First-principles data

The reaction [C4H7O2]* + Mo(CO)6 → [C4H7O2]Mo(CO)5* + CO at a full inhibitor layer of butanoic acid (bound by nPrCOOH + NH2* → C4H7O2* + NH3; 4.3 per nm²) on amorphous Si3N4 with 4.3 NH2 and 4.3 NH per nm² (1.16 nm² cell, gas at 10 Pa) was studied in transition-state theory on r2SCAN+rVV10 (remark: not checked against measurements; its edge-sharing tetrahedra may be unusually reactive; one patch of a glass that a learned potential made; the slab has a lower form; with estimated vibrations), where its Arrhenius activation energy of the reaction from the adsorbed state at 250 °C equals 1.38 eV, its log10 of the attempt frequency for reaction from the adsorbed state in s⁻¹ at 250 °C equals 12.3, its lg(k/s⁻¹) for the reaction starting from the adsorbed state, 250 °C equals -1.0, its log10 of the rate constant of the reverse reaction in s⁻¹ at 250 °C equals 6.9 and its log10 of the reactive sticking probability at 250 °C equals -13.6.
CHCCH* + O* → CHCC* + OH* on Mo(321) was studied in r2SCAN+rVV10//rev-vdW-DF2 (remark: not checked against measurements), where its reaction energy at infinite separation of the adsorbed species equals 0.28 eV.
Within r2SCAN+rVV10, AlN(10-10), with one NH2 on each top Al and one H on each top N, after replacing 4.3 NH2 per nm² by F (0.93 nm² cell) is found to have an average Bader charge on added F atoms coordinated to 1 Al of -0.89 e and an average F–Al distance for added F with 1 bonded Al neighbours of 1.675 Å.
Within ωB97M-V//ωB97X-D3(BJ), the gas-phase dissociative electron attachment e⁻ + GeCl2(OMe) → GeCl2⁻ + OCH3 (remark: not checked against measurements) is found to have a 0 K thermochemical limit for the reaction of 0.16 eV.
initially bare bixbyite Y2O3(111), after adsorbing 0.5 HF per nm² (1.94 nm² cell) was studied in r2SCAN+rVV10 (remark: from a provisional projection), where its initial mean ICOHP of intact O–Y backbonds, surface O later bonded to 1 added H equals -4.43 eV and its back-bond strength as mean ICOHP after modification, intact O–Y bonds of surface O bonded to 1 added H equals -2.65 eV.
The etch step (*Ge)SiF3 + *Ge-F → *Ge + *Ge + SiF4(g) (SiF4 leaving, with a neighbour's F; once the site has reacted with 2 F2; Ge in place of two of the site's Si neighbours) on Si(100)(2×1)-F, one F atop each dimer atom (1.18 nm² cell) was studied in r2SCAN+rVV10 (remark: this method missed its lab check on desorption), where its ΔEr for forming the separated products equals -0.09 eV and its desorption energy of the volatile product equals 0.42 eV.
Within r2SCAN, a (112̄1) twin boundary in MoP with the WC structure (remark: not checked against measurements) is found to have a work of separation per unit area of 3.90 J m⁻².
Within PBEsol on r2SCAN+rVV10 geometries, a shorted capacitor of tetragonal (P4mm) BaTiO3 (001) between Cr(001) electrodes (16 cation planes thick, ending in TiO2 below and BaO above, bcc Cr strained to fit the film, single domain, polarized away from the top interface) (remark: the same calculation in HSE06 missed its lab check; an interface reacted; carriers spilled into the film in r2SCAN+rVV10, so barriers and fields reflect a pinned band edge, not the interface) is found to have an electron Schottky barrier height with polarization pointing away from the interface of -0.47 eV, an electron barrier height for polarization directed toward the interface of -0.02 eV, a Schottky barrier for holes ΦBp (P away from the contact) of 2.30 eV and a Schottky barrier for holes ΦBp (P toward the contact) of 1.85 eV.
the head-to-tail 90° domain wall on (011) in polar orthorhombic (Pca21) HfO2 (a twin that exchanges b and c, by the operation (a,c,b)) was studied in HSE06 on r2SCAN+rVV10 geometries (remark: not checked against measurements), where its domain wall energy per unit area equals 298.7 mJ/m² and its wall-migration barrier for the entire wall advancing one step, each O staying in its own cation tetrahedron equals 12.3 mJ/m².
A Hf substitutional on In next to a native O interstitial in monoclinic ZnGaInO₄ (space group P2/m) (Ga and Zn ordered in rows, charge +2, spin 1/2, on the In site with 6 O at a mean 2.19 Å, about Cs symmetry, nucleus: Hf with 7 O at 2.04 to 2.30 Å, part of the defect, 2.3 Å from the atom with the most spin) was studied in DD-PBE0 on HSE06 geometries, where its integrated spin magnetization in the atom's Voronoi volume equals -0.005 electrons.
Within ωB97M-V//ωB97X-D3(BJ), the gas-phase dissociative electron attachment e⁻ + ZnEt(NHMe) → Zn(NHMe)⁻ + C2H5 (remark: not checked against measurements) is found to have a 0 K thermochemical limit for the reaction of 1.72 eV.
Within DD-RSH-CAM, F in an interstitial position in zinc-blende AlP (space group F4̄3m) (remark: a lower state may be missing; this method missed its lab check) is found to have a most positive stable charge state of 1 e and a lowest stable defect charge state of -1 e.